Ba3BiBO3 in P63/mmc, (0001) surface by r²SCAN+rVV10 (remark: may be polar) → surface energy 0.81 J/m2
thortveitite-type In2Si2O7, start: r²SCAN by GW (G0W0 from r²SCAN) → theoretical band gap 5.71 eV